Calculated properties

We ran r2SCAN on TaNiSi (space group F-43m) and found that its N(E) within ~0.2 eV of E<sub>F</sub> is 0.680 states/eV per atom and its average band velocity magnitude at E<sub>F</sub> is 4.038 10⁵ m/s.
We ran WC on NaLi<sub>2</sub>Te<sub>3</sub> (space group P-62m) (remark: doubtful: it includes the strain energy of another functional's geometry) and found that its formation energy from the elements is -0.69 eV atom⁻¹.
We ran PBE on SnGeTe2 (space group Pm) (+2% biaxial strain in the (001) plane) and found that its maximum distance from Ge to its first-shell neighbors is 2.893 Å and its strain along the (001) plane normal is -0.211 %.
When CsInCl<sub>2</sub> (space group Cmcm) (constrained to the CsAgCl<sub>2</sub> lattice) is calculated with HSE06, the calculated band gap E<sub>g</sub> is 2.07 eV.
When TaNbO<sub>4</sub> (space group P2<sub>1</sub>/c) (under uniaxial strain of -3% in the [100] direction) is calculated with r2SCAN, the N(E) within ~0.4 eV of E<sub>F</sub> is 0.395 states/eV per atom, the strain energy per atom is 6.371 meV per atom and the uniaxial normal stress (compression negative) is -5.396 GPa.
Experiment gives BN (P63/mmc) a band gap of 5.97 eV (h-BN, approximate). We ran PBE0@PBE on BN (space group P6<sub>3</sub>/mmc) and found that its calculated band gap E<sub>g</sub> is 5.60 eV.
We ran LDA on Mo<sub>2</sub>WO<sub>9</sub> (space group P-3m1) (remark: doubtful: the gap is so narrow that the bands may be crossed or inverted) and found that its calculated band gap E<sub>g</sub> is 0.06 eV.
When ScRh<sub>6</sub>C<sub>2</sub>S<sub>2</sub> (space group Pm) ((100)-plane biaxial strain: +3%) is calculated with PBEsol, the length of lattice vector a is 6.377 Å, the b-axis length is 3.340 Å, the c lattice constant is 7.305 Å, the crystallographic density D<sub>x</sub> is 8.627 g/cm3, the average nearest-neighbor distance ⟨d<sub>NN</sub>⟩ is 2.083 Å and the shortest Sc–neighbor distance in the first coordination shell is 2.421 Å.